{"formula": "adsorbed Hf(HCl)(NH) on Hf/N-terminated HfN(100)", "xc": "rev-vdW-DF2", "remark": "the program warned about an electronic state; some starts fell apart, so it may be short-lived", "shortest Hf–N bond length between adsorbate and surface [Å]": 2.17, "shortest hafnium-hafnium bond from adsorbate to surface [Å]": 2.98, "shortest N–Hf bond length between adsorbate and surface [Å]": 2.33, "Hf–Cl bond length in the adsorbate [Å]": 2.52, "Cl–H bond length in the adsorbate [Å]": 1.46, "Hf–N bond length in the adsorbate [Å]": 2.01}
{"formula": "Σ9 (221) twin boundary in B20 CoSi", "xc": "r²SCAN", "remark": "r2SCAN probably overstates its magnetism", "shortest Co-Co distance [Å]": 2.53, "min. Co–Si distance, d_min [Å]": 2.12, "shortest Si-Si distance [Å]": 2.57}
{"formula": "Al at the (10-11)[1-210] symmetric tilt grain boundary in hcp Ru", "case": "one solute atom per 0.66 nm²", "xc": "r²SCAN", "remark": "not checked against measurements", "surface segregation energy from a substitutional site in bulk Ru, solute at its most stable site on either fracture surface (negative if bound) [eV]": -1.12}
{"formula": "N2(ads) on IrSi(011) (b < a < c setting) with outermost Si layer", "xc": "rev-vdW-DF2", "remark": "this method missed its lab check on binding energies", "adsorption free energy in the harmonic approximation at 200 °C and 10 Pa [eV]": 0.75, "adsorption free energy in the harmonic approximation at 300 °C and 10 Pa [eV]": 0.92, "adsorption free energy in the harmonic approximation at 400 °C and 10 Pa [eV]": 1.09}
{"formula": "unmodified (10-10) surface of B4-type (wurtzite) ZnO", "case": "reaction Zn(OCH3)* + CH3OH(g) → Zn(OCH3)2* + H* (on O) at a top Zn atom (originally bonded to 3 O), surface area of 1.34 nm² per cell", "xc": "HSE06-D3(BJ)//r²SCAN+rVV10", "remark": "not checked against measurements; a state may be metastable", "reaction energy of the ligand uptake step [eV]": -1.42}
{"formula": "a-Si3N4 with 4.3 NH2/nm² and 4.3 NH/nm²", "case": "reaction [C2H3O2]* + Ti(NMe2)4 → NMe2* + [C2H3O2]Ti(NMe2)3 (Ti(NMe2)4 = tetrakis(dimethylamido)titanium) at a full inhibitor layer of acetic acid (bound by AcOH + NH2* → C2H3O2* + NH3; 4.3 per nm²), A = 1.16 nm² per cell", "xc": "optB88-vdW//r²SCAN+rVV10", "remark": "not checked against measurements; its edge-sharing tetrahedra may be unusually reactive; one patch of a glass that a learned potential made; the slab has a lower form", "apparent activation energy relative to the separated reactants [eV]": 1.91, "barrier height measured from the adsorbed state [eV]": 3.03, "ΔE, separated reactants → adsorbed products [eV]": 0.38, "ΔE_rxn (separated reactants → separated products) [eV]": -0.39}
{"formula": "lone manganese adatom on suspended monolayer graphene with a subnanometre one-ring pore (six C atoms removed) whose 6 edge atoms are each capped by one fluorine atom", "case": "at the saddle point for penetration through the sheet", "xc": "r²SCAN+rVV10", "remark": "the spin state depends on the k-mesh; the top is a crossing of two electronic states", "Hirshfeld magnetic moment of Mn [μ_B]": 5.03, "total magnetic moment [μ_B]": 5.14}
{"formula": "amorphous InGaZnO_x (In/Ga/Zn molar ratio 2/1/3)", "case": "In atom (bonded to 6 O at 2.09 to 2.47 Å), quenched sample no. 2, free of defects", "xc": "HSE06 on r²SCAN geometries", "remark": "such values missed their lab check, which had only other elements; a learned potential made the glass; the sign means little, as η is near 1", "¹¹⁵In nuclear quadrupole coupling constant (C_Q) [MHz]": -242}
{"formula": "an extra Al atom in amorphous sp²-bonded BN", "case": "charge +1, mean over cells", "xc": "RPA on r²SCAN's orbitals", "remark": "not checked against measurements; the glass is a bond-switching model; an electronic state is unsure; may be too low, as a lower state was found; a lower path may be missing; from 1 of 3 cells", "ΔE_m relative to r2SCAN for migration 10 Å from the lowest site [eV]": 0.27}
{"formula": "second transition state in the aqueous cleavage of the Si-Si bond of Si(GeH3)2(OH)-SiH3 (a cluster model of SiGe) by water", "case": "3 further explicit waters, in pure water, direct path with no adduct; at this point: H transfer", "xc": "B3LYP-D4/C-PCM", "Si-Si bond distance (bond to the leaving group) [Å]": 4.027, "modulus of the imaginary frequency ω_i [cm^-1]": 824}
{"formula": "a 5-layer stack of WSe2 in AbA BcB AbA BaB AcA stacking", "case": "sites lettered from the bottom, anions in capitals", "xc": "rev-vdW-DF2", "remark": "not checked against measurements", "valence band maximum with respect to the top-surface vacuum level [eV]": -5.123, "energy of the conduction band bottom with the top-side vacuum level set to zero [eV]": -4.077}
{"formula": "amorphous Al2O3 with 7.2 OH/nm²", "case": "reaction SiMe2(tBu)(NMe2) → SiMe2(tBu)* + NMe2* (SiMe2(tBu)(NMe2) = (tert-butyl)(dimethylamino)dimethylsilane), A = 1.11 nm² per cell", "xc": "optB88-vdW//r²SCAN+rVV10", "remark": "not checked against measurements; one patch of a glass that a learned potential made; other bonds change too; the slab has a lower form", "ΔE, separated reactants → adsorbed products [eV]": -1.06}